tetragonal BaMg₂LaMn (P4/mmm); SevenNet-l3i5 (machine-learned potential); elastic tensor component C11: 56.35 GPa; elastic tensor component C12: 9.96 GPa; elastic tensor component C13: 13.06 GPa; elastic tensor component C33: 127.5 GPa; elastic tensor component C44: -0.07 GPa
monoclinic Pd₈AuGe₂ (C2/m); r²SCAN; lattice parameter a: 14.17 Å; lattice parameter b: 3.999 Å; cell parameter along the c axis: 6.441 Å; mass density: 11.75 g/cm3; mean distance to the closest neighbouring atom: 2.502 Å; β (conventional cell): 112.4 degrees
AgNiS2 (P63/mmc), +1.5% biaxial strain in the (0001) plane; r²SCAN; optical reflectivity at a wavelength of 589 nm: 49.27 %; n at 589 nm: 3.210; 589 nm extinction coefficient: 2.754; n at 193 nm: 1.285; 193 nm extinction coefficient: 1.103
orthorhombic Nb₂MoIrO₈ (Imm2); r2SCAN+SOC; total magnetic moment per atom: 0.08 Bohr magnetons per atom